| Crystal | Symmetry | Case | Functional | Remark | Result |
|---|---|---|---|---|---|
| Ra2B2O5 | P21/c | - | r²SCAN | - | density 6.01 g/cm³; energy above competing phases -9 meV/atom; cohesive energy 6.17 eV/atom |
| PtBe12 | I4/mmm | - | r²SCAN | - | volume 8.4 Å³ per atom |
| Y2NiSb2 | P-4m2 | - | r²SCAN | - | shear modulus 47 GPa; Young's modulus 118 GPa |
| Sc8InSe6S6 | C2/m | - | r²SCAN | - | density 4.04 g/cm³; energy above competing phases 76 meV/atom; cohesive energy 5.12 eV/atom; states at Fermi level 0.34 per eV per atom |
| rock-salt LaO | Fm-3m | (211) surface | r2SCAN+rVV10 | - | surface energy 1.37 J/m² |
| Be2B2O5 | Pbcn | - | r²SCAN | - | volume 10.1 Å³ per atom |
| Sc5Rh2 | C2/c | (30-1) slab | r²SCAN | - | work function 3.21 eV |
| ScIrAl2 | Fm-3m | - | r2SCAN+rVV10 | - | shear modulus 57 GPa; Young's modulus 153 GPa |
| NaCdIn3(P2S6)3 | R3 | - | r2SCAN+rVV10 | - | bulk modulus 25 GPa |
| L12 LiAu3 | - | - | r²SCAN | - | shear modulus 24 GPa; Young's modulus 66 GPa |
| Cu2FeGaO4 | P2/m | - | r²SCAN | - | volume 11.1 Å³ per atom |
| LiZn2BO4 | Pc | - | r²SCAN | - | net magnetic moment 0.00 μB per atom |
| Ga15PbSnSb15 | Cm | gap: own, wavelength: 589, thickness: 500 | r²SCAN | - | computed height of the onset of absorption above the band gap 0.22 eV; computed Kane energy of the transition across the least direct gap 10.97 eV; refractive index at 589 nm 4.55; birefringence at 589 nm 0.061 |
| Li4ZnTeO6 | C2/m | - | HSE | - | computed band gap 4.31 eV |
| PdTlSi | P213 | - | RPBE | on (110) | potential of zero charge in RPBE -0.97 V; double layer's capacitance in RPBE 17.6 μF/cm² |
| ThSb3N | P21/m | - | r2SCAN+rVV10 | - | elongation of the equilibrium shape 1.37; flatness of the equilibrium shape 1.2; share of the equilibrium shape on its main form of face 29 %; mean surface energy of the equilibrium shape 0.62 J/m²; formation energy of a 5 nm particle -0.691 eV per atom; sphericity of the equilibrium shape 0.86 |
| HgCdTe2 | I-42d | (101) slab | r2SCAN+rVV10 | - | surface energy 0.40 J/m² |
| Sc12AlSe16 | P2/m | - | r²SCAN | - | density 4.71 g/cm³; energy above competing phases 70 meV/atom; cohesive energy 5.01 eV/atom; states at Fermi level 0.38 per eV per atom |
| Ca7Nb2O12 | P2/c | (010) slab | r²SCAN | - | surface energy 0.92 J/m² |
| ScNiGa2 | Cmcm | (021) slab, spin polarisation off | r²SCAN | - | surface energy 1.62 J/m² |
| Tl2LaP2S7 | C2/m | - | G₀W₀@r2SCAN | - | computed band gap by G0W0 3.74 eV |
| TiVCo2SnBi | P-4m2 | (112) slab, spin polarisation off | r²SCAN | - | surface energy 1.81 J/m² |
| BeGaAl2GeN5 | C2221 | (101) slab | r²SCAN | - | surface energy 2.31 J/m² |
| CsBiMo2O8 (cesium bismuth molybdate) | Pccm | (010) slab | r²SCAN | - | surface energy 0.20 J/m² |